H3PO4-driven scission of the Ge–O bond of Ge(GeH3)2(OH)–OGeH3, a cluster model of native germanium oxide, in aqueous solution (associative pathway, 3 additional explicit waters, etchant concentration 1 mol/L) was studied in ωB97M-V/SMD//B3LYP-D4 (remark: this method missed its lab check), where its electronic energy of the reactant complex relative to the separated reactants equals -65.1 kJ/mol, its electronic energy of the first transition state relative to the separated reactants (Ge-O forms and H transfer) equals -27.3 kJ/mol, its electronic energy of the first intermediate relative to the separated reactants (adduct) equals -53.0 kJ/mol, its electronic energy of the second transition state relative to the separated reactants (H transfer) equals -32.9 kJ/mol, its electronic energy of the second intermediate relative to the separated reactants (adduct) equals -49.0 kJ/mol and its electronic energy of the third transition state relative to the separated reactants (Ge-O breaks and 2 H transfers) equals -37.0 kJ/mol.
the gas-phase dissociation WCl5(NMe3)⁺ → WCl4(NMe3) + Cl⁺ was studied in ωB97M-V//ωB97X-D3(BJ) (remark: not checked against measurements; far from the other functionals), where its dissociation energy at 0 K equals 7.16 eV.
Within r2SCAN, interstitial N at the coincidence interface of RuAl(110) with O-terminated α-quartz SiO2(0001) (areal solute density 1/1.26 nm⁻², commensurate 10:6 surface cells, θ = 0°, ε(SiO2) = 1.1%, -1%) (remark: not checked against measurements; an idealized interface, with no sites tried inside the SiO2; the partner has distorted; may not be fully relaxed; the host has moments that may be an artifact; the interface was relaxed in a higher electronic state) is found to have a segregation energy from an interstitial site in bulk RuAl (negative if bound) (most stable site) of -1.53 eV.
Within rev-vdW-DF2, I* on Si-terminated TaSi2(10-12) with CH3O* preadsorbed at a coverage of 7.9 nm⁻² (periodic surface cell of 1.53 square nanometres) (remark: the surface itself rearranges; the layer rearranges into a lower form than its reference; the layer has a lower arrangement that the search missed; the search may have missed a lower arrangement of the layer; may include a further rebuilding of the surface) is found to have a shortest bond from adsorbate I to surface Si of 2.99 Å and a shortest bond from adsorbate I to surface Ta of 3.03 Å.
The Sr(Hf)–S(O) complex in m-HfO2 (ground-state configuration in each charge state) was studied in HSE06 (remark: not checked against measurements), where its relaxation volume (charge +2, Fermi level at the valence band top) equals 17.6 Å³, its relaxation volume (charge +2, Fermi level at the conduction band bottom) equals 17.7 Å³, its slope of the formation energy with tensile biaxial strain in the (001) plane (charge +2, Fermi level at the valence band top) equals -376 meV/% and its slope of the formation energy with tensile strain under uniaxial stress along [100] (charge +2, Fermi level at the valence band top) equals -120 meV/%.
Within r2SCAN+rVV10, a bilayer of GaSe-type Ga2SSe (Se-Ga-Ga-S from the bottom) on GaS in AbbA CbbC stacking (sites labeled bottom to top, uppercase for anions and lowercase for cations, strained to the same lattice parameter) (remark: not checked against measurements) is found to have a calculated band gap of 2.21 eV.
conversion of adsorbed amidine HMe-amd to adsorbed amidinate Me-amd plus adsorbed H on RuAl(110), Al/Ru-terminated (HMe-amd: N,N'-dimethylacetamidine, Me-amd: N,N'-dimethylacetamidinate) was studied in harmonic transition-state theory on r2SCAN+rVV10//rev-vdW-DF2 (remark: the same calculation in rev-vdW-DF2 missed its lab check on barriers; the slab's lower magnetic state isn't used), where its log10 of the forward rate constant in s⁻¹ (200 °C) equals 5.9, its log10 of the forward rate constant in s⁻¹ (300 °C) equals 7.4, its log10 of the forward rate constant in s⁻¹ (400 °C) equals 8.5, its log10 of the backward rate constant in s⁻¹ (300 °C, per site at unit coverages) equals 1.7 and its log10 of the reaction probability per collision from the gas (300 °C) equals 0.0.
gaseous Sn(dmamp) (name: (1-dimethylamino-2-methyl-2-propoxo)tin) was studied in binary-encounter-Bethe (BEB) theory on G0W0 levels//ωB97X-D3(BJ) (remark: not checked against measurements), where its electron-impact ionization rate coefficient (Maxwellian electrons, kT = 2 eV) equals 2.7e-15 m³/s, its electron-impact ionization rate coefficient (Maxwellian electrons, kT = 3 eV) equals 1.2e-14 m³/s, its electron-impact ionization rate coefficient (Maxwellian electrons, kT = 5 eV) equals 5e-14 m³/s and its electron-impact ionization rate coefficient (Maxwellian electrons, kT = 10 eV) equals 2.1e-13 m³/s.
The H(i)–Cl(C) complex in 4H-SiC (at the h site of C, total magnetic moment 1 μ_B for q = +1 and 0 μ_B for q = 0, metastable configuration for q = +1) was studied in r2SCAN (remark: depends on the cell's size; from an extrapolated curve; such barriers missed their lab check, and real ones can be far lower), where its classical capture barrier from the configuration-coordinate curves (hole capture at charge 0) equals 1.40 eV.
BP (F-43m) with Be on 1.56% of the B sites (6.7×10²⁰ cm⁻³) (periodic array of neutral dopants, at the undoped r2SCAN lattice, no spin-orbit coupling) was studied in HSE06 on r2SCAN geometries (remark: this method missed its lab check), where its calculated change in the band gap (undoped host with as many holes in jellium) equals -0.015 eV, its optical effective mass (undoped host with as many holes in jellium) equals 0.394 m_e and its unscreened plasma energy (undoped host with as many holes in jellium) equals 1.53 eV.
A surface Pt atom (bonded to 2 H and 9 Pt; 0.1 Å above the adsorbate-free surface's top heavy atom) beside reacted SiH4 (split into SiH (on Pt) and 3 × H (on Pt)) on bare Pt(111) (coverage 0.94 per nm²) was studied in r2SCAN+rVV10 (remark: other products may be lower), where its shortest bond length Pt-H equals 1.86 Å, its longest bond length Pt-H equals 1.87 Å, its shortest bond length Pt-Pt equals 2.73 Å and its longest bond length Pt-Pt equals 2.87 Å.
Within r2SCAN+rVV10, the band of the C-H stretch of CH bonded to three Si (one mode per cell) at the reacting site before the step Cl* + H* → HCl(g) (at the two atoms of one dimer (Si-Cl and C-H)) on otherwise unpassivated Si(001)-2×1 surface (slab model with a cell area of 2.4 nm²) is found to have a mean length of the stretching bonds of 1.101 Å and a Cartesian force constant between the bond's two atoms (along the bond) of 29.4 eV/Å².
Within DD-PBE0 on HSE06 geometries, the S(O)–Ge(Si) complex in alpha-quartz SiO2 (charge -1, spin 1/2, about C1 symmetry, nucleus: Ge with 3 O at 1.81 to 1.84 Å and 1 S at 2.39 Å, part of the defect and with the most spin) (remark: a lower, rearranged state exists) is found to have a net spin on the atom (in its Voronoi cell) of 0.412 electrons.
A Ga atom (with a share of the trapped electrons; neighbours O at 1.85, 1.90 and 2.00 Å; nearest metal In at 2.61 Å; 2.61 Å from the defect) at interstitial H (charge -1; as a hydroxyl; nearest metals Ga at 2.3 Å, Ga at 2.4 Å, Ga at 2.6 Å, Ga at 2.7 Å and Ga at 2.8 Å) in a-In–Ga–Zn–O with cation ratio In:Ga:Zn = 1:4:1 was studied in r2SCAN (remark: a learned potential made the glass; metals trap two of the electrons, and in HSE06 such forms are almost never as stable as charge +1; includes a lasting rearrangement of the glass), where its gain of s electrons in the atom's sphere (relative to the same atom without the defect) equals 0.11.
Within ωB97M-V/SMD//B3LYP-D4, the aqueous cleavage of the Si-O bond of Si(OH)3-OSi(CH3)3 (a cluster model of a silylated oxide or low-k film) by HF2⁻ (3 further explicit waters, etchant at 1 mol/L, associative path) (remark: this method missed its lab check) is found to have a Gibbs energy of the reactant complex relative to the separated reactants (25 °C) of 7.9 kJ/mol, a Gibbs energy of the first transition state relative to the separated reactants (Si-F forms and H transfer, 25 °C) of 83.4 kJ/mol, a Gibbs energy of the intermediate relative to the separated reactants (adduct, 25 °C) of 42.8 kJ/mol and a Gibbs energy of the product complex relative to the separated reactants (25 °C) of 10.7 kJ/mol.
A suspended (11-20)-oriented film, 0.43 nm in thickness, of Al3Ir (space group #194) (2-layer slab) was studied in RPBE on rescaled r2SCAN geometries (remark: this method missed its lab check on elements' work functions), where its work function equals 4.47 eV.